Computed values

atomic H adsorbed on Ru(0001) precovered with 7.9 O per nm², 1.02 nm² cell
functional: rev-vdW-DF2
net Bader charge on the adsorbate: -0.19 e
work function change on adsorption: 0.01 eV
highest harmonic wavenumber of the adsorbate: 1226 cm-1

adsorbed CCCC on Rh(211)
functional: rev-vdW-DF2
net Bader charge on the adsorbate: -1.04 e
work function change on adsorption (one adsorbate per 1.07 nm²): 0.12 eV
highest harmonic wavenumber of the adsorbate: 1139 cm-1

CoCp(CO)2 adsorbed on α-cristobalite SiO2(101) with 2.4 OSiMe3 and 2.4 OH per nm², coverage 0.61 per nm², intact
functional: r2SCAN+rVV10
remark: one of several forms of this termination
net Bader charge on the adsorbate: 0.02 e
vacuum level shift on adsorption: -0.35 eV

Mo(C₆H₆)(CO) adsorbed on Mo(110) already carrying 8.0 O adatoms per square nanometre, 1.12 nm² cell
functional: rev-vdW-DF2
remark: the layer rearranges into a higher form than its reference, and a lower one may exist
net Bader charge on the adsorbate: -0.65 e
work function change on adsorption: -0.92 eV
highest harmonic wavenumber of the adsorbate: 3120 cm-1

CH₃CH₂C on the Si/Ti-terminated C54 TiSi₂(131) surface (a < b < c setting)
functional: rev-vdW-DF2
net Bader charge on the adsorbate: -1.81 e
work function change on adsorption (one adsorbate per 1.11 nm²): -0.43 eV
highest harmonic wavenumber of the adsorbate: 2998 cm-1

H adatom on the bare α-Al₂O₃(11̄02) surface, coverage 0.82 per nm²
functional: r2SCAN+rVV10
net Bader charge on the adsorbate: 0.55 e
vacuum level shift on adsorption: 0.26 eV
magnitude of the adsorbate's Hirshfeld spin moment: 0.10 μB

adsorbed CCH₂CH₂CCCH₂CHC on Ir(211)
functional: rev-vdW-DF2
net Bader charge on the adsorbate: -0.77 e
work function change on adsorption (one adsorbate per 1.09 nm²): -1.11 eV
highest harmonic wavenumber of the adsorbate: 3039 cm-1

Ta(NH)F₄/ε-TaN(101̄1) (N-terminated surface)
functional: rev-vdW-DF2
remark: some starts fell apart, so it may be short-lived
net Bader charge on the adsorbate: -1.10 e
work function change on adsorption (one adsorbate per 1.12 nm²): 0.83 eV
highest harmonic wavenumber of the adsorbate: 3266 cm-1